Calculated properties

## transition state of the gas-phase abstraction reaction between RhH(CO)4 and CH3 to give Rh(CO)4 and CH4, doublet path
ωB97X-D3(BJ) results
Rh-H distance (breaking bond): 1.59 Å
Rh-H Mayer bond order (breaking bond): 0.70
C-H distance (forming bond): 2.06 Å
C-H Mayer bond order (forming bond): 0.14

## the transition state of the gas-phase insertion RhH(CO)4 + SiH2 → Rh(SiH3)(CO)4, singlet path, step 1 of 2
ωB97X-D3(BJ) results
Rh-H distance (bond that the reaction breaks): 1.60 Å
Rh-H Mayer bond order (bond that the reaction breaks): 0.71
Rh-Si distance (bond that the reaction forms): 2.81 Å
Rh-Si Mayer bond order (bond that the reaction forms): 0.38
Si-H distance (bond that the reaction forms): 2.13 Å
Si-H Mayer bond order (bond that the reaction forms): 0.14

## gaseous RhH(CO)⁺, doublet, cation of: carbonylhydridorhodium
ωB97X-D3(BJ) results
Rh-H distance: 1.501 Å
Rh-C distance: 1.885 Å
C-Rh-H angle: 81 degrees